Calculated properties

[rev-vdW-DF2] ZnF on Ir(111): smallest bond length between Zn of the adsorbate and Ir of the surface = 2.62 Å, adsorbate Zn–F bond length = 1.76 Å